Simulation summary

## Lu2S3 [Fddd], on the lattice of Y2S3
HISS results
calculated lowest direct bandgap: 3.306 eV

## Al3InSnO8 [Cm, #8]
GGA-PBEsol results
incompressibility: 154 GPa

## Cu2B2STe2Se [C2]
GGA-PBEsol results
calculated energy band gap: 0.78 eV

## ZrAg5 [P4/mmm]
vdW-DF2 results
ΔHf: -0.01 eV atom⁻¹

## Ba2ReH7 [Cm, #8]
GGA-PBEsol results
ΔHf: -0.46 eV atom⁻¹

## Zr2Ti2PbGa [I4mm, #107]
HSE results
magnetic moment per atom: 0.41 μB/atom

## ZnSe, uniaxially strained by +1.5% along [111]
PBEsol+D3 results
calculated energy band gap: 1.01 eV
lab value: unstrained ZnSe (F-43m): band gap = 2.58 eV (298 K)

## CdAl4Sb4S [R3m, #160]
GGA-PBEsol results
mean atomic volume: 28.3 Å³ per atom

## PdNiGe2Si2 [R-3m, #166]
DFT-LDA results
remark: doubtful: it includes the strain energy of another functional's geometry
ΔHf: -0.26 eV atom⁻¹

## MgVRh2 [P4/mmm, #123]
HSE results
remark: doubtful: it includes the strain energy of another functional's geometry
ΔHf: -0.59 eV atom⁻¹

## Ta6PtSn [Pm-3, #200]
GGA-PBEsol results
mean atomic volume: 17.6 Å³ per atom

## Si5CGe4 [I-4m2], at 6 GPa
HSE12s results
mean atomic volume: 17.7 Å³ per atom

## BaCaF4 [I41/amd]
PET-MAD-S 1.6 (machine-learned potential) results
remark: without LO-TO splitting
highest optical phonon frequency at Γ: 356 1/cm

## HfS [F-43m, #216]
r²SCAN results
mean atomic volume: 22.6 Å³ per atom

## LiMg2NS [P4/mmm, #123]
GGA-PBEsol results
elastic constant C13: 35.63 GPa
elastic constant C33: 146.6 GPa
elastic constant C44: 61.23 GPa
median of the energy distribution of optical transitions: 5.698 eV
ν_VRH: 0.185
longitudinal acoustic velocity (polycrystalline average): 8.410 km s⁻¹

## SrNiAu2 [R3m, #160]
HSE results
remark: without LO-TO splitting
highest optical phonon frequency at Γ: 193 1/cm